DFT results

When HfCoSn in P-62m is calculated with r2SCAN, the calculated bandgap is 0.00 eV.

We ran r2SCAN+U on BiV5O10 in P1 and found that its net magnetization is 0.44 μ_B/atom.

When SiBrCl2 in P2_1/c is calculated with rev-vdW-DF2, the enthalpy of formation is -1.07 eV atom⁻¹.

We ran PBEsol+DMFT at 600 K with a fixed double counting on Th4NiGe8 in Pmm2 and found that its magnetic-ion character at the poorer band edge in DMFT, set to 0 if gapless or if a wide band determines the gap is 0.00 %.

We ran r2SCAN on ScTiCo2 in Fm-3m and found that its enthalpy of formation is -0.34 eV atom⁻¹.

When NaInO2 (sodium indate) in R-3m is calculated with the RPA on a second structure type (on r2SCAN's orbitals), the RPA relative energy of the chalcopyrite phase is 171 meV/atom and the magnitude of the RPA energy difference from the chalcopyrite phase is 171 meV/atom.

We ran r2SCAN on RbInMo2O8 (rubidium indium molybdate) in P-3m1 and found that its elastic shear modulus is 18 GPa and its modulus of elasticity in tension is 45 GPa.

When the (101) surface plane of AgZn2AlS4 in I-42m is calculated with r2SCAN, the surface energy σ is 0.57 J/m2.

When RaMn2Sb2 in I4/mmm is calculated with r2SCAN, the volume per atom is 29.3 Å^3/atom.

We ran evGW0 from r2SCAN on SbF3 (Swarts reagent) in Ama2 and found that its lowest direct quasiparticle bandgap at the evGW₀ level is 8.36 eV.

We ran HSE06 on Be2SnSiP4 in I-4 and found that its calculated minimum direct band gap is 1.89 eV, its calculated density is 3.31 g/cm3 and its E_compound − E_competing phases is 23 meV/atom.

When the (110) surface plane of Cu6CrO8 in Fm-3m is calculated with r2SCAN, the surface energy σ is 0.77 J/m2.

We ran r2SCAN on cobalt(II) chromite spinel and found that its elastic shear modulus is 83 GPa and its modulus of elasticity in tension is 218 GPa.

We ran r2SCAN on LiBO2 in I-42d and found that its elastic shear modulus is 121 GPa and its modulus of elasticity in tension is 294 GPa.

When Fe11Si5 in Pm-3m is calculated with r2SCAN (remark: the magnetic order is undecided), the net magnetization is 0.99 μ_B/atom.

We ran HSE06 on HBO2 in P21/c and found that its calculated bandgap is 8.53 eV.